Compound & Symmetry & System & Theory & Remark & Result \\
\hline
NbReO6 & I4mm & gap: HSE06, wavelength: 589, thickness: 500 & r2SCAN with independent particles and HSE06's gap & - & variation of the optical absorption onset with polarisation 1.25 eV; linear absorption coefficient at a wavelength of 589 nm 0.04 per μm; maximum theoretical power conversion efficiency (PCE) of a solar absorber layer 500 nm thick 6.6 %; independent-particle electronic dielectric constant 6.22 \\
Ca2Rh3Ga & R-3m & - & PBEsol & - & formation energy per atom -0.6 eV per atom \\
potassium tantalum molybdenum oxide KTaMoO6 & Cmm2, No. 35 & - & r2SCAN & - & computed smallest direct band-gap energy Eg,dir 2.11 eV \\
lanthanum vanadium nitride La3V2N6 & I4/mmm, No. 139 & - & r2SCAN & - & electrical resistivity due to phonon scattering at 300 K in the direction of highest conductivity, calculated with r²SCAN 49.58 μΩ·cm; resistivity ratio of the least conductive to the most conductive direction at the r2SCAN level 20.16; phonon-limited resistivity at 77 K from the Ziman formula (r2SCAN) 6.42 μΩ·cm; phonon-limited (1/ρ)(dρ/dT) at T = 300 K from r2SCAN 0.437 % per K; Drude momentum relaxation time at T = 300 K calculated with r²SCAN 10.0 fs; Drude plasma frequency calculated with r2SCAN 2.60 eV \\
barium calcium hafnium oxide BaCaHf2O6 & P42mc, No. 105 & - & PBEsol & without LO-TO splitting & highest-frequency Γ mode without LO–TO splitting 782 cm⁻¹ \\
cesium palladium gold hydride Cs6PdAu4H18 & I4/mmm, No. 139 & - & r2SCAN+rVV10 & - & total magnetic moment per atom 0.0 μ_B/atom \\
cesium lead mercury iodide Cs2PbHgI6 & I4/m, No. 87 & - & r2SCAN+rVV10 & - & total magnetic moment per atom 0.0 μ_B/atom \\
sodium barium phosphide NaBaP & P4/nmm, No. 129 & - & r2SCAN & - & computed VBM–CBM gap 0.8 eV \\
O5 Se1 Ti1 & Cc, No. 9 & window: 700 1400 & r2SCAN+rVV10 & with a line 87% as strong at 779 cm⁻¹ & position of the strongest Raman peak between 700 and 1400 cm⁻¹ 949 cm⁻¹ \\
yttrium copper sulfide YCuS2 & P212121, No. 19 & - & HSE06 & - & computed smallest direct band-gap energy Eg,dir 2.10 eV \\
K3PO2S2 & Pnma & - & r2SCAN+rVV10 & - & E_compound − E_competing phases 29 meV atom⁻¹ \\
intermetallic KGa4 & I4/mmm, No. 139 & - & r2SCAN & - & cell volume per atom 21 A^3/atom \\